[DFT-r2SCAN] K3TmSb2O6 (No. 164): volume = 18.3 Å³ per atom
[DFT-r2SCAN] Y3Pt2CuIn3 (No. 189): bulk modulus = 101 GPa
[DFT-r2SCAN] ZnAlBS4 (I-4): elastic constant (C16) = -0.8 GPa
[DFT-r2SCAN] MgScSe2 (P-3m1): elastic constant (C11) = 131 GPa, elastic constant (C12) = 42.8 GPa, elastic constant (C13) = 51.6 GPa, elastic constant (C33) = 129 GPa, elastic constant (C44) = 53.9 GPa, elastic constant (C14) = 11.4 GPa
[r²SCAN+U] K3Ag2CrF9 (No. 164): electrons per atom (filled shells, K 3p) = 6.0, band centre from the Fermi level (filled shells, K 3p) = -12.87 eV, electrons per atom (filled shells, Ag 4d) = 9.6, band centre from the Fermi level (filled shells, Ag 4d) = -2.39 eV, electrons per atom (filled shells, Cr 3d) = 3.9, band centre from the Fermi level (filled shells, Cr 3d) = -2.89 eV
[DFT-r2SCAN] TiCoCuZn (F-43m): absorption of a small sphere in water (400 to 700 nm) = 14 μm²/μm³, absorption of a small sphere in water (700 to 1350 nm) = 6.1 μm²/μm³
[r²SCAN+rVV10] Ba2ZnGeO (No. 11): elastic constant (C11) = 87.1 GPa, elastic constant (C12) = 26.0 GPa, elastic constant (C13) = 34.6 GPa, elastic constant (C22) = 114 GPa, elastic constant (C23) = 24.5 GPa, elastic constant (C33) = 71.2 GPa
[DFT-r2SCAN] SrNi2P2 (No. 139): unscreened plasma energy of free electrons = 4.93 eV, least unscreened plasma energy over polarisations = 3.21 eV, lowest plasmon = 16.37 eV, plasmonic quality −ε1/ε2 at 633 nm = 0.61, sunlight absorbed by an opaque piece = 41 %, daylight through a 10 nm film = 56 %
[DFT-r2SCAN] Ba2Pt6SnAs (No. 12): electrons per atom (filled shells, Sn 5p) = 2.9, band centre from the Fermi level (filled shells, Sn 5p) = -3.71 eV, electrons per atom (filled shells, As 4s) = 1.6, band centre from the Fermi level (filled shells, As 4s) = -12.36 eV, electrons per atom (filled shells, As 4p) = 3.7, band centre from the Fermi level (filled shells, As 4p) = -4.74 eV
[r²SCAN+rVV10] Bi3AsS6 (P21/m): electrons per atom (filled shells, Bi 6s) = 2.0, band centre from the valence band top (filled shells, Bi 6s) = -10.04 eV, electrons per atom (filled shells, Bi 6p) = 2.2, electrons per atom (filled shells, As 4s) = 1.9, band centre from the valence band top (filled shells, As 4s) = -10.36 eV, electrons per atom (filled shells, As 4p) = 2.6
[r²SCAN+rVV10] AgBeCl4 (No. 82): distance to the next valence band of its spin = 0.36 eV
[r²SCAN+rVV10] Rb2Sc2NpSe6 (No. 12): distance to the next valence band of its spin = 0.03 eV